Simulation summary

Sn2Ba3P4 in P21/c
functional: r2SCAN+rVV10
NN Sn–P separation: 2.50 angstrom
NN Ba–P separation: 3.19 angstrom